Cd3Ge2MgO6 [P4mm]
functional: LDA+U
remark: doubtful
electronic DOS in a window of about ±0.4 eV centered on the Fermi energy: 0.084 states/eV per atom